K2HgF5 (C2/c) by r²SCAN shifted to the HSE06 gap → static refractive index n(0) 1.61, ε_∞ 2.59, RI at 589 nm 1.73, double refraction at long wavelengths 0.201, birefringence value (Δn) at λ = 589 nm 0.563, direct absorption edge (α = 1 μm⁻¹) 1.63 eV
La6RhO12 (R-3) by r²SCAN shifted to the HSE06 gap → static refractive index n(0) 2.47, ε_∞ 6.08, RI at 589 nm 2.88, double refraction at long wavelengths 0.078, birefringence value (Δn) at λ = 589 nm 0.656, direct absorption edge (α = 1 μm⁻¹) 1.54 eV
TlPb2InBr6 (R3) by r²SCAN+rVV10 shifted to the HSE06 gap → static refractive index n(0) 2.18, ε_∞ 4.75, RI at 589 nm 2.30, double refraction at long wavelengths 0.071, birefringence value (Δn) at λ = 589 nm 0.083, Abbe number V_d 12
PrLuSe3 (Cmcm) by r²SCAN+rVV10 shifted to the HSE06 gap → static refractive index n(0) 2.74, ε_∞ 7.53, RI at 589 nm 3.11, double refraction at long wavelengths 0.088, birefringence value (Δn) at λ = 589 nm 0.224, direct absorption edge (α = 1 μm⁻¹) 2.13 eV
CuNi2TeO6 (P1) by r²SCAN+U shifted to the HSE06 gap → static refractive index n(0) 2.08, ε_∞ 4.33, RI at 589 nm 2.16, double refraction at long wavelengths 0.098, birefringence value (Δn) at λ = 589 nm 0.124, Abbe number V_d 15
NaHg2Cl5 (P1) by r²SCAN+rVV10 shifted to the HSE06 gap → static refractive index n(0) 1.82, ε_∞ 3.32, RI at 589 nm 1.86, double refraction at long wavelengths 0.202, birefringence value (Δn) at λ = 589 nm 0.223, Abbe number V_d 27
Cs2RbInP2 (Ibam) by r²SCAN+rVV10 shifted to the HSE06 gap → static refractive index n(0) 2.52, ε_∞ 6.34, RI at 589 nm 3.00, double refraction at long wavelengths 0.113, birefringence value (Δn) at λ = 589 nm 0.238, direct absorption edge (α = 1 μm⁻¹) 1.82 eV
Be2PtBr8 (C2/m) by r²SCAN+rVV10 shifted to the HSE06 gap → static refractive index n(0) 2.43, ε_∞ 5.91, RI at 589 nm 3.03, double refraction at long wavelengths 0.253, birefringence value (Δn) at λ = 589 nm 0.453, direct absorption edge (α = 1 μm⁻¹) 2.35 eV